r2SCAN with HSE06 band edges run on K2HfH6 in P-62m, Zr on Hf's site (remark: further charges may be stable) finished: unpaired electrons (charge 0) = 0.00, unpaired electrons (charge -1) = 1